Computed values

DFT (r2SCAN) predicts that HfNb2Al2 [P4/mbm, tetragonal] has a density of states within about 0.4 eV of the Fermi level of 0.627 states/eV per atom.
hybrid DFT (HSE06) gives a neutral Eu interstitial in EuPO4 [P21/c] (24-atom cell) (remark: doubtful: the run may have ended in a false, metastable or unconverged electronic or spin state) a density of states within about 0.4 eV of the Fermi level of 0.208 states/eV per atom and a largest spin moment on one atom of 6.571 μB.
BEEF-vdW predicts that Ni-site Pd (next to 8 Cu and 2 Ni) in YNi3Cu9 [P-1, triclinic] (1 out of 6) has a density of states within about 0.4 eV of the Fermi level of 0.486 states/eV per atom.
rev-vdW-DF2 predicts that a neutral Se-on-S antisite (next to 1 Ta and 2 W) in TaW3S4Se4 [Pmm2, orthorhombic] (supercell size: 24 atoms) has a density of states within about 0.4 eV of the Fermi level of 0.321 states/eV per atom.
HSE12s predicts that Mg8Ag2In [Imm2, orthorhombic] has a density of states within about 0.4 eV of the Fermi level of 0.285 states/eV per atom.
rVV10 gives V2SnPt2Se10 [Cm] a density of states within about 0.4 eV of the Fermi level of 0.442 states/eV per atom, a spin polarisation near the Fermi level of 45.13 % and a largest spin moment on one atom of 1.357 μB.
DFT-PBEsol predicts that a neutral Sc-on-Pd antisite (10-fold site) in ScPd5Sb [P4/mmm, tetragonal] (supercell size: 28 atoms) has a density of states within about 0.4 eV of the Fermi level of 0.301 states/eV per atom.
r²SCAN+SOC predicts that YZr2Zn9 [C2/m, monoclinic] has a density of states within about 0.4 eV of the Fermi level of 0.627 states/eV per atom.